{"compound": "AlHCl2 adsorbate on Al/Cu-terminated θ-phase CuAl2(101)", "method": "detailed balance with unit sticking on RPBE//rev-vdW-DF2", "remark": "the same calculation in rev-vdW-DF2 missed its lab check on binding energies", "log10 of the desorption rate constant in s⁻¹ (200 °C)": 9.5, "log10 of the desorption rate constant in s⁻¹ (300 °C)": 10.7, "log10 of the desorption rate constant in s⁻¹ (400 °C)": 11.5}
{"compound": "PtF2_ads on platinum (111)", "method": "detailed balance with unit sticking on optB88-vdW//rev-vdW-DF2", "remark": "the same calculation in rev-vdW-DF2 missed its lab check on binding energies", "log10 of the desorption rate constant in s⁻¹ (200 °C)": -12.3, "log10 of the desorption rate constant in s⁻¹ (300 °C)": -7.3, "log10 of the desorption rate constant in s⁻¹ (400 °C)": -3.8}
{"compound": "c-CH(SiH3)CHCHCHCH adsorbed on HfSi(210) with Si termination (cell axes b < c < a)", "method": "detailed balance with unit sticking on rev-vdW-DF2", "remark": "this method missed its lab check on binding energies", "log10 of the desorption rate constant in s⁻¹ (200 °C)": -1.8, "log10 of the desorption rate constant in s⁻¹ (300 °C)": 1.8, "log10 of the desorption rate constant in s⁻¹ (400 °C)": 4.2}
{"compound": "RuO4 adsorbed on the Al/Ru termination of RuAl(110)", "method": "detailed balance with unit sticking on rev-vdW-DF2", "remark": "this method missed its lab check on binding energies", "log10 of the desorption rate constant in s⁻¹ (200 °C)": -49.8, "log10 of the desorption rate constant in s⁻¹ (300 °C)": -38.1, "log10 of the desorption rate constant in s⁻¹ (400 °C)": -29.9}
{"compound": "C2H2 adsorbed on Co/Si-terminated CoSi2(110)", "method": "detailed balance with unit sticking on r2SCAN+rVV10//rev-vdW-DF2", "remark": "the same calculation in rev-vdW-DF2 missed its lab check on binding energies", "log10 of the desorption rate constant in s⁻¹ (200 °C)": -14.1, "log10 of the desorption rate constant in s⁻¹ (300 °C)": -8.6, "log10 of the desorption rate constant in s⁻¹ (400 °C)": -4.8}
{"compound": "Si2H6 adsorbed on Si/Ti-terminated Ti5Si3(0001)", "method": "detailed balance with unit sticking on RPBE//rev-vdW-DF2", "remark": "the same calculation in rev-vdW-DF2 missed its lab check on binding energies; the program warned about an electronic state", "log10 of the desorption rate constant in s⁻¹ (200 °C)": -1.0, "log10 of the desorption rate constant in s⁻¹ (300 °C)": 2.1, "log10 of the desorption rate constant in s⁻¹ (400 °C)": 4.2}
{"compound": "N(CH3)3 adsorbed on Al-terminated Ni2Al3(10-11)", "method": "detailed balance with unit sticking on rev-vdW-DF2", "remark": "this method missed its lab check on binding energies", "log10 of the desorption rate constant in s⁻¹ (200 °C)": 6.1, "log10 of the desorption rate constant in s⁻¹ (300 °C)": 7.9, "log10 of the desorption rate constant in s⁻¹ (400 °C)": 9.2}
{"compound": "CH3CH(CH3)NCHCHNC(CH2)CH3 surface species on NiSi(010) with Ni and Si in the outermost layer (axis lengths b < a < c)", "method": "detailed balance with unit sticking on optB88-vdW//rev-vdW-DF2", "remark": "the same calculation in rev-vdW-DF2 missed its lab check on binding energies", "log10 of the desorption rate constant in s⁻¹ (200 °C)": -22.2, "log10 of the desorption rate constant in s⁻¹ (300 °C)": -14.6, "log10 of the desorption rate constant in s⁻¹ (400 °C)": -9.3}